Computed values

| Formula | Symmetry | System | Functional | Result |
|---|---|---|---|---|
| tetragonal MgHf2Au3 | P4/mmm, No. 123 | - | DFT-r2SCAN | lattice constant a 3.174 Å; lattice constant c 11.12 Å; density 14.41 g/cm³; mean distance to the nearest neighbour 2.895 Å; shortest distance from Au to its first shell of neighbours 2.863 Å; longest distance from Au to its first shell of neighbours 3.174 Å |
| trigonal BaLaZn2Si2 | P-3m1, No. 164 | +2% biaxial strain in the (0001) plane | DFT-r2SCAN | lattice constant a 4.357 Å; lattice constant c 9.228 Å; density 5.070 g/cm³; mean distance to the nearest neighbour 2.812 Å; shortest distance from La to its first shell of neighbours 3.250 Å; longest distance from La to its first shell of neighbours 3.276 Å |